Calculated properties

HSE06 run on F at an interstitial site in amorphous In-Ga-Zn oxide (In:Ga:Zn = 5:1:3 at. ratio) (remark: a learned potential made the glass; not checked against measurements; a lower hop is often missed; one hop doesn't show how mobile it is) finished: site-to-site σ of the lowest single-hop barrier, F moving in charge state -1 = 0.35 eV
DD-r2SCAN + one-dimensional multiphonon theory with HSE06 coupling run on wurtzite zinc monoxide [P6_3mc, No. 186], As_Zn center, total magnetic moment 0 μB for q = +3 and 1 μB for q = +2 (remark: one charge is never the lowest (negative U); from an extrapolated curve; near or past the s-wave limit, so it only shows fast capture; such values missed their lab check badly, and real capture can be far faster) finished: direct multiphonon electron capture cross-section at 300 K, charge state +3 = 1.8e-12 cm²
HSE06 on r2SCAN geometries run on a-In–Ga–Zn–O with cation ratio In:Ga:Zn = 1:3:6, Ga atom (neighbours O at 1.79, 1.84, 1.84 and 1.89 Å; nearest metal Ga at 3.00 Å; 3.64 Å from the defect) at an O vacancy (charge +2; the missing O was bonded to 1 Ga and 3 Zn; nearest metals Zn at 1.7 Å, Ga at 2.3 Å, Ga at 2.6 Å, Zn at 2.8 Å and Zn at 2.8 Å) (remark: such values missed their lab check; a learned potential made the glass; includes a lasting rearrangement of the glass) finished: ⁷¹Ga C_Q = 16.5 MHz, EFG asymmetry parameter η = 0.22
r2SCAN+rVV10//rev-vdW-DF2 run on the reaction SiH2Cl2* → SiHCl2* + H* on Ni/Si-terminated NiSi(111) precovered with 6.9 Cl per nm², 1.16 nm² cell (remark: the same calculation in rev-vdW-DF2 missed its lab check on clean surfaces' barriers) finished: barrier height from the adsorbed reactant to the transition state = 0.70 eV, E_TS − E(gas-phase reactant) = 0.32 eV